Computed values

With GGA-PBEsol, we obtain for cubic Al12Cd4Mg13 (I-43m, no. 217) a volume of 19.8 A^3/atom.
Calculations on rhombohedral Cd4V3C2 (R-3m, no. 166) with r²SCAN yield a formation energy of -0.31 eV per atom.
Calculations on hexagonal Ga2Ni2Ge (P6_3/mmc, no. 194) with r²SCAN yield a net magnetization of 0.00 μB per atom.
With LDA, we obtain for tetragonal PtSr4BO3N (P4/nmm, no. 129) a shear modulus G of 66 GPa and a tensile modulus of 166 GPa.